the aqueous conversion of [Hf(C3H4O3)(H2O)6]²⁺ (dodecahedral, singlet, ligand bound by 1 alcohol O and 1 carboxyl O) to [Hf(C3H5O3)(OH)(H2O)4]²⁺ (pentagonal bipyramidal, singlet, ligand bound by 1 alcohol OH and 1 carboxyl O, protonated at coordinated alcohol O), balanced by liquid water; ligand, in any protonation state: L-lactate / LC-ωPBE-D3(BJ)/SMD//B3LYP-D4 with no outer waters (remark: not checked against measurements) / standard Gibbs free energy change at 25 °C -11.8 kJ/mol
boron at the coincidence-lattice interface of copper (111) with the aluminum-terminated (0001) face of α-phase Al2O3, most stable interstitial site, one solute atom per 0.72 nm², matched at 13:4 surface cells, rotated by 13.9°, Al2O3 strained by -4.2% and -4.2% / DFT (r2SCAN) (remark: not checked against measurements; an idealized interface, with no sites tried inside the Al2O3; the cell's two interfaces act on each other across the thin layer; a lower, rearranged form isn't counted) / segregation energy relative to an interstitial site in bulk Cu (negative = favorable segregation) -0.95 eV
a-La2Si2O7, reaction Si-O + H2 → Si-H + H-O of one molecule with one Si-O bond, at one 1.64 Å bond picked for a low product, with the attacked Si bonded to 4 O, and the leaving O to 1 Si and 2 La at angles of 96° and 108° to the bond, before the molecule comes / r²SCAN+rVV10 (remark: a learned potential made the glass) / Bader effective charge of the Si being attacked 3.20 e / leaving O Bader charge -1.52 e
Ta (Im-3m), vacancy-trapped boron, B next to 9 Ta, including the vacancy's formation, B taken from α-rhombohedral B / r²SCAN+rVV10 on rescaled r²SCAN geometries (remark: not checked against measurements) / solution energy without ZPE correction 1.85 eV